First-principles data

At the GFN1-xTB (tight binding) level, rhombohedral Al₂In₃P₄N (space group R3m) shows a C44 of 21.59 GPa, a VRH Poisson's ratio of 0.355, an empirical-model Hv of 3.214 GPa, a longitudinal acoustic velocity (polycrystalline average) of 4.930 km s⁻¹, a transverse sound velocity vt of the polycrystalline aggregate of 2.337 km s⁻¹ and an elastic Debye temperature θD of 275.8 K.
According to SevenNet-l3i5 (machine-learned potential), rhombohedral SnNa₂TeO₆ (space group R3) has a C44 of 16.06 GPa, a VRH Poisson's ratio of 0.303, a longitudinal acoustic velocity (polycrystalline average) of 4.788 km s⁻¹, a transverse sound velocity vt of the polycrystalline aggregate of 2.545 km s⁻¹ and an elastic Debye temperature θD of 353.4 K.
According to PET-OMAD-S (machine-learned potential), rhombohedral Sn₂Mg (space group R3̄m) has a C44 of 16.08 GPa, a VRH Poisson's ratio of 0.350, a longitudinal acoustic velocity (polycrystalline average) of 3.253 km s⁻¹, a transverse sound velocity vt of the polycrystalline aggregate of 1.563 km s⁻¹ and an elastic Debye temperature θD of 174.5 K.
At the MACE-MPA-0 (machine-learned potential) level, YZrB4 (space group P6/mmm) (1 + 1 superlattice) shows a C44 of 191.6 GPa, a VRH Poisson's ratio of 0.177, a longitudinal acoustic velocity (polycrystalline average) of 9.174 km s⁻¹, a transverse sound velocity vt of the polycrystalline aggregate of 5.748 km s⁻¹ and an elastic Debye temperature θD of 845.8 K.
According to PET-OMAD-S (machine-learned potential), HgInSbSe (space group R3m) has a C44 of 14.78 GPa, a VRH Poisson's ratio of 0.330, a longitudinal acoustic velocity (polycrystalline average) of 3.152 km s⁻¹, a transverse sound velocity vt of the polycrystalline aggregate of 1.588 km s⁻¹ and an elastic Debye temperature θD of 167.2 K.
According to MACE-MPA-0 (machine-learned potential), tetragonal Ag₅Nb (space group P4/mmm) has a C44 of 41.88 GPa, a VRH Poisson's ratio of 0.388, a longitudinal acoustic velocity (polycrystalline average) of 3.589 km s⁻¹, a transverse sound velocity vt of the polycrystalline aggregate of 1.534 km s⁻¹ and an elastic Debye temperature θD of 197.4 K.
According to PET-OMat-S (machine-learned potential), tetragonal ZnCs₂O₂ (space group I4/mmm) has a C44 of 7.29 GPa, a VRH Poisson's ratio of 0.316, a longitudinal acoustic velocity (polycrystalline average) of 2.712 km s⁻¹, a transverse sound velocity vt of the polycrystalline aggregate of 1.407 km s⁻¹ and an elastic Debye temperature θD of 153.6 K.
At the PET-OMAD-S (machine-learned potential) level, tetragonal GaCuSiSe₄ (space group I4̄) shows a C44 of 39.15 GPa, a VRH Poisson's ratio of 0.246, a longitudinal acoustic velocity (polycrystalline average) of 3.987 km s⁻¹, a transverse sound velocity vt of the polycrystalline aggregate of 2.314 km s⁻¹ and an elastic Debye temperature θD of 270.5 K.